Simulation summary

[r2SCAN] orthorhombic Lu3O4Cl (space group Cmcm): ΔH_f = -3.66 eV per atom
[r2SCAN] hexagonal TlMo3Se3 (space group P63/m): ΔH_f = -0.59 eV per atom
[PBE] RbYTe2 (space group P63/mmc): ΔH_f = -1.41 eV per atom
[r2SCAN] Ba2CuO2I2 (space group I4/mmm): ΔH_f = -1.92 eV per atom
[r2SCAN] LiTi4MoAl4 (space group P4/m): ΔH_f = -0.25 eV per atom
[r2SCAN] rhombohedral RbPt4Ge2 (space group R-3m): ΔH_f = -0.44 eV per atom
[r²SCAN+U+rVV10] rhombohedral Cs4MnSb2Cl12 (space group R-3m): ΔH_f = -1.74 eV per atom
[r2SCAN] monoclinic Eu2Ge2O7 (space group C2/m): ΔH_f = -2.48 eV per atom
[r²SCAN+U] FeMoF6 (space group I4/m): ΔH_f = -2.71 eV per atom
[PBE] cubic CaNiSb (space group P213): ΔH_f = -0.57 eV per atom
[r2SCAN] tetragonal CoBr2 (space group I-42d): ΔH_f = -0.64 eV per atom; vs lab value: CoBr2 (P-3m1): formation enthalpy = -221 kJ/mol (298 K)
[r²SCAN+rVV10] tetragonal KLaAg2Te4 (space group I4mm): ΔH_f = -0.88 eV per atom
[r2SCAN] monoclinic Cd3O2Cl2 (space group P21/c): ΔH_f = -1.31 eV per atom
[r2SCAN] cubic HfCoP (space group F-43m): ΔH_f = -0.94 eV per atom
[r2SCAN] cubic Mg4Au (space group P213): ΔH_f = -0.32 eV per atom
[vdW-DF-cx] MgAl2H8 (space group P1): ΔH_f = -0.02 eV per atom; vs lab value: MgAl2H8 (P-3m1): formation enthalpy = -23.1 kcal/mol